a single Rh adatom at an A step (with a square microfacet) of Pd(111) | RPBE (remark: the adatom is metastable, as it's lower once it enters or rearranges the surface; the slab's magnetism may be an artefact) | ΔE(terrace → step foot) -0.918 eV
isolated Fe adatom at the A-type step (square microfacet) of Os(0001) | RPBE | ΔE(terrace → step foot) -0.998 eV
isolated Hf adatom at the A-type step (square microfacet) of Rh(111) | RPBE | ΔE(terrace → step foot) -1.005 eV
isolated Mo(ads) at step B (triangular microfacet) of Ag(111) | DFT-PBEsol (remark: the adatom is metastable, as it's lower once it enters or rearranges the surface) | ΔE(terrace → step foot) -0.828 eV
isolated Mn adatom at the A-type step (square microfacet) of Hf(0001) | DFT-PBEsol (remark: functionals disagree on its spin) | ΔE(terrace → step foot) -0.879 eV
isolated Ru(ads) at step B (triangular microfacet) of Au(111) | DFT-PBEsol (remark: the adatom is metastable, as it's lower once it enters or rearranges the surface) | ΔE(terrace → step foot) -1.105 eV
isolated Zr adatom at the A-type step (square microfacet) of Pt(111) | RPBE (remark: the adatom is metastable, as it's lower once it enters or rearranges the surface) | ΔE(terrace → step foot) -1.292 eV
isolated Al(ads) at step B (triangular microfacet) of Zn(0001) | RPBE (remark: the adatom is metastable, as it's lower once it enters or rearranges the surface) | ΔE(terrace → step foot) -0.362 eV